[r2SCAN + harmonic transition-state theory] near-interface oxygen vacancy in a-Hf0.5Zr0.5O2/a-SiO2, 5.4 Å into the amorphous SiO2 from interface 1, total charge 0, reaction: Si-Si + H2 → Si-H + H-Si (remark: one path at one site in one model; the products have a lower arrangement; only H's modes are counted; no tunnelling; not checked against measurements): kinetic isotope effect on the reverse rate, hydrogen over deuterium (at 125 °C) = 2.8, kinetic isotope effect on the reverse rate, hydrogen over deuterium (at 400 °C) = 2.0
[r2SCAN + harmonic transition-state theory] an O vacancy near the interface of orthorhombic HfO2(100) on amorphous SiO2, 5.0 Å into the amorphous SiO2 from interface 1, total charge 0, reaction: Si-Si + H2O → Si-OH + H-Si (remark: one path at one site in one model; may include a change elsewhere in the stack; the products have a lower arrangement; only H's modes are counted, with one too many at the saddle; no tunnelling; not checked against measurements): kinetic isotope effect on the reverse rate, hydrogen over deuterium (at 125 °C) = 0.9, kinetic isotope effect on the reverse rate, hydrogen over deuterium (at 400 °C) = 0.9
[r2SCAN + harmonic transition-state theory] SiO2/Si0.5Ge0.5(001) strained to Si, Si dangling bond (backed by two Si and one Ge, a centre of the Pb family) near the interface, 0.9 Å into the Si0.5Ge0.5 from interface 1, total charge 0, reaction: Si-F + H2O → Si-OH + HF (remark: one path at one site in one model; only H's modes are counted, with one too many at the saddle; no tunnelling; not checked against measurements): kinetic isotope effect on the reverse rate, hydrogen over deuterium (at 125 °C) = 1.7, kinetic isotope effect on the reverse rate, hydrogen over deuterium (at 400 °C) = 1.4
[r2SCAN + harmonic transition-state theory] near-interface oxygen vacancy in a-La2O3/a-SiO2, 0.3 Å into the amorphous SiO2 from interface 1, total charge 0, reaction: the O vacancy + H2 → 2 H on its cations (remark: one path at one site in one model; the H2 is bound to the site; only H's modes are counted, with one too many at the saddle; no tunnelling; not checked against measurements): kinetic isotope effect on the reverse rate, hydrogen over deuterium (at 125 °C) = 0.9, kinetic isotope effect on the reverse rate, hydrogen over deuterium (at 400 °C) = 0.9
[r2SCAN + harmonic transition-state theory] near-interface dangling-bond defect on a Si atom bonded to two other Si atoms and one O, in La-doped HfO2/SiO2 on (001) silicon, 0.5 Å into the Si from interface 1, the upper (001) face of Si against SiO2, total charge +1, reaction: Si-H → bare Si + H in a nearby bond (remark: one path at one site in one model; only H's modes are counted; no tunnelling; the same calculation in HSE06 missed its lab check): kinetic isotope effect on the reverse rate, hydrogen over deuterium (at 125 °C) = 1.8, kinetic isotope effect on the reverse rate, hydrogen over deuterium (at 400 °C) = 1.6